DFT results

With transition-state theory on rev-vdW-DF2//r2SCAN+rVV10, we obtain for (cyclopentadienyl)tris(dimethylamido)hafnium adsorbed on a full inhibitor layer of butyltrihydroxysilane (bound by Si(nBu)(OH)3 + OH* → SiC4H11O3* + H2O; 4.2 per nm²) on amorphous HfO<sub>2</sub> with 6.7×10¹⁴ OH/cm² (1.19 nm² cell) (remark: not checked against measurements; one patch of a glass that a learned potential made; the reference layer relaxed to a lower form; with estimated vibrations) a decadic logarithm of the molecular desorption rate constant in s⁻¹ at 150 °C of 12.6.
Calculations on a H interstitial neighboring a native O interstitial in monoclinic Ga<sub>2</sub>O<sub>3</sub> (charge -1, C1 but nearly Cs symmetry, local vibrational mode: the 2nd highest of 5, a bend or wag of H across its bond to O) with RPBE at r2SCAN's lattice yield a harmonic vibrational wavenumber of 1066 cm^-1.
Calculations on a perovskite cell of 8 CaTiO<sub>3</sub> units with co-substitution of 1 Ti by Y and 1 O by F (lowest arrangement found, stress-free, space group P1, pseudocubic axes a ≤ b ≤ c) with DFT (PBEsol) (remark: the same calculation in r2SCAN+rVV10 missed its lab check; the cell is polar, so this may be a frozen ferroelectric's response) yield a soft-mode frequency ω<sub>s</sub> in the a direction of 92 cm^-1, a frequency of the soft mode polarized along b of 85 cm^-1, a polar soft-mode frequency ω<sub>SM</sub> along c of 85 cm^-1, a soft-mode fraction of the ionic dielectric constant along a of 0.31, a relative contribution of the soft mode to the lattice dielectric constant along b of 0.28 and a Δε<sub>soft</sub>/ε<sub>ion</sub> along c of 0.33.
With DFT-LDA, we obtain for polar orthorhombic HfO<sub>2</sub> (space group 29) with cation-site Al at 6.25% and compensating O vacancies on 1.56% of the O sublattice (clamped to the polar phase's (111) plane at +1% biaxial strain, in its own lowest orientation, one quasi-random Hf30Al2O63 cell) (remark: not checked against measurements) a pseudocubic lattice parameter, shortest axis of 4.970 angstrom, a second-longest pseudocubic lattice parameter of 4.993 angstrom and a longest pseudocubic axis of 5.193 angstrom.
Calculations on the reaction C8H11O3Si* + H* → C8H12O3Si at a full inhibitor layer of trimethoxy(phenyl)silane (bound by SiPh(OMe)3 + H* → SiC8H11O2* + CH4O; 2.1 per nm²) on amorphous SiO<sub>2</sub> with 4.1×10¹⁴ OH/cm² (1.45 nm² cell) with transition-state theory on optB88-vdW//r2SCAN+rVV10 (remark: r2SCAN+rVV10 missed its lab check on layers' densities and losses; one patch of a glass that a learned potential made; the reference surface relaxed to a lower form; the slab has a lower form; with estimated vibrations) yield a log10 of the forward rate constant in s⁻¹ at 250 °C of -3.3.
With HSE06-D3//r2SCAN+rVV10, we obtain for C<sub>2</sub>H<sub>6</sub> adsorbed at the fluorinated (10-10) face of wurtzite ZnO, 11.9 F per square nanometre (coverage 0.75 per nm², intact) (remark: not checked against measurements; the surface is metastable, as it has a lower form) an adsorption energy (negative if bound) of -0.27 eV.
With HSE06 on r2SCAN geometries, we obtain for a Zn atom (bonded to 5 O; to 4 O without the defect; 2.40 Å from the defect) at interstitial H (charge -1; as a hydroxyl; nearest metals Zn at 2.4 Å, Zn at 2.5 Å, In at 2.6 Å, Zn at 3.0 Å and Ga at 3.4 Å) in amorphous InGaZnO<sub>4</sub> (remark: such values missed their lab check; a learned potential made the glass; metals trap two of the electrons, and in HSE06 such forms are almost never as stable as charge +1) a ⁶⁷Zn quadrupole coupling C_Q (eQV_zz/h) of 23.6 MHz.
With DFT (PBEsol), we obtain for rutile TiO2 with 1 Si for Ti in 8 formula units ((110) film at 0% biaxial strain, space group C2/m, the ideal rutile cell's axes a ≤ b) (remark: the same calculation in r2SCAN+rVV10 missed its lab check; for one orientation of the dopants; r2SCAN+rVV10 missed a lab check of how strain shifts anatase's soft mode; undoped rutile TiO2 comes out much too soft) a soft-mode frequency ω<sub>s</sub> in the a direction of 79 cm^-1, a frequency of the soft mode polarized along b of 79 cm^-1, a polar soft-mode frequency ω<sub>SM</sub> along c of 114 cm^-1, a soft-mode fraction of the ionic dielectric constant along a of 0.13, a relative contribution of the soft mode to the lattice dielectric constant along b of 0.13 and a Δε<sub>soft</sub>/ε<sub>ion</sub> along c of 0.48.
With PBEsol + dilute-defect thermodynamics, we obtain for the Nb vacancy in Al<sub>3</sub>Nb (I4/mmm) (D022 structure) (remark: the same calculation in r2SCAN missed its lab check on diffusion in compounds) an apparent activation energy of defect formation at 300 °C in the perfectly stoichiometric compound of 1.74 eV, an effective formation energy at 300 °C with 0.2 at.% excess Al of 0.00 eV and an effective formation energy at 300 °C with 0.2 at.% excess Nb of 3.05 eV.
Calculations on slip by 1/3[-12-10] on the (10-10) plane in InAs (P6<sub>3</sub>mc) (between atomic planes 1.24 Å apart, between its closer planes) with HSE06 on r2SCAN geometries (remark: not checked against measurements; the cell has little or no gap) yield an unstable stacking fault energy γ<sub>usf</sub> with relaxation only normal to the slip plane of 1510 mJ/m².
With transition-state theory on ωB97M(2)//PBE0-D3(BJ), we obtain for the gas-phase reaction SiH3(NSi2H6) → SiH(NSi2H6) + H2 (NSi2H6: disilylamido) (remark: not checked against measurements) a decadic logarithm of k∞ in s⁻¹ at a temperature of 200 °C of -15.6, a decadic logarithm of k∞ in s⁻¹ at a temperature of 300 °C of -10.4 and a decadic logarithm of k∞ in s⁻¹ at a temperature of 400 °C of -6.7.
Calculations on Pca2₁ ZrO<sub>2</sub> with Lu on 12.5% and Ta on 12.5% of the cation sites (stress-free, one quasi-random Zr24Lu4Ta4O64 cell) with r2SCAN+rVV10 yield an average dynamical charge of Lu, Born (transverse) of 3.93 e, an average dynamical charge of Zr, Born (transverse) of 5.38 e, an average dynamical charge of Ta, Born (transverse) of 6.30 e and an average dynamical charge of O, Born (transverse) of -2.66 e.
Calculations on Sn_S defect in a free-standing 1T-SnS<sub>2</sub> monolayer with HSE06 hybrid DFT (remark: such values missed their lab check) yield a (0/−) CTL above the VBM of 2.55 eV, a (0/−) CTL below the CBM of -0.03 eV, an ε(0/-1) − E<sub>vac</sub> of -4.89 eV, a (−/2−) CTL above the VBM of 2.90 eV, a (−/2−) CTL below the CBM of -0.37 eV and an ε(-1/-2) − E<sub>vac</sub> of -4.54 eV.
With transition-state theory on optB88-vdW//r2SCAN+rVV10, we obtain for the reaction [C5H6O2]H* + MoO2Cl2 → [C5H6O2]MoOCl2(OH)* at a full inhibitor layer of acetylacetone (enol) (bound by Hacac → C5H7O2* + ½ H2; 2.5 per nm²) on bare Ru(0001) surface (1.57 nm² cell, gas at 10 Pa) (remark: not checked against measurements; with estimated vibrations) an Arrhenius activation energy of the reaction from the adsorbed state at 400 °C of 0.14 eV, a decadic logarithm of the rate coefficient in s⁻¹ for reaction out of the adsorbed state at 400 °C of 12.2, a lg(k<sub>rev</sub>/s⁻¹), T = 400 °C of 3.8 and a log10 of the forward rate per site in s⁻¹ at 400 °C, ignoring the reverse reaction of 4.1.
With r2SCAN on r2SCAN+rVV10 geometries, we obtain for a Cl atom (bonded to Nb; accepting 2 H bonds from N; one of 5 alike) of intact adsorbed NbCl5 on β-Si3N4(0001) with 6.0 NH2 and 6.0 NH per nm² (coverage 0.67 per nm²) an atoms-in-molecules (AIM) charge on Cl in the ground state of -0.54 e and an initial-state Cl 2p3/2 CLS range over like atoms (max − min) of 0.21 eV.
With r2SCAN+rVV10, we obtain for the etch step Br2(g) → 2 Br (each on 1 Si) (Br2 breaking its Br-Br bond) on bare Si(100), with buckled dimers (p(2×2)) (1.18 nm² cell) (remark: its k-points omit Γ, so the gap may be too wide) a calculated electronic gap of the starting thin slab model, counting surface states of 0.44 eV and a calculated post-reaction thin-slab bandgap (products adsorbed, surface states included) of 0.61 eV.